Within DFT-r2SCAN, a (111)-oriented surface of Cu2SrO3 (Cmmm) (outermost layer O, subsurface Cu, from the bulk band edges) is found to have a VBM depth below vacuum of 4.7 eV.
Within DFT-r2SCAN, a (11-20)-oriented surface of β-tellurium trioxide (outermost layer 2 O, subsurface O, from the bulk band edges) is found to have a VBM depth below vacuum of 10.4 eV.